DFT results

Task: estimate the r²SCAN+rVV10 result for the reaction FC6H4NH2 → C6H5FN* + H* (by N-H scission, opening one of the surface's Si-O bonds) on model SiOCH: methylated a-SiO2, 2.8 Si-CH3 nm⁻², 1.4 OH nm⁻² (supercell area of 1.45 nm²) (remark: this method missed its lab check on barriers; one patch of a glass that a learned potential made; the slab may have a lower form).
Answer: energy barrier with respect to the adsorbed state 1.49 eV and E_TS − E(separated reactants) 0.55 eV